Calculated properties

With rev-vdW-DF2, we obtain for rhombohedral ordered VSe0.25S1.75 in R3m a mean density of states in a window of roughly ±0.4 eV centred on EF of 0.641 states/eV per atom, a near-EF spin polarization of 12.25 % and a largest local spin magnetic moment μ_spin of 0.655 μ_B.